formula	symmetry	case	functional	remark	result
Al2GaScN4	Pmm2, #25	+1% biaxial strain in the (001) plane	r2SCAN	-	calculated direct gap E_g,dir 3.162 eV
Al2InBN4	P-42m, #111	at 10 GPa	PBEsol	-	calculated direct gap E_g,dir 2.198 eV
CdRb2F2I2	I4/mmm, #139	-1% biaxial strain in the (001) plane	PBEsol	-	calculated direct gap E_g,dir 2.498 eV
CuNaS	F-43m, #216	-	HSEsol	-	calculated direct gap E_g,dir 1.474 eV
AlZnScO4	R3m, #160	-	HSE06	-	calculated direct gap E_g,dir 5.066 eV
Al2In4PSb5	P3m1, #156	on the lattice of In4Al2PAs5	r2SCAN	doubtful: the gap is so narrow that the bands may be crossed or inverted	calculated direct gap E_g,dir 0.029 eV
AuSrH3	R3m, #160	-	HSE12s	-	calculated direct gap E_g,dir 3.095 eV; hole effective mass m_h* harmonically averaged over directions 0.680 m_e
TaSe2H	R3m, #160	on the lattice of TaS2H	SCAN	-	calculated direct gap E_g,dir 2.425 eV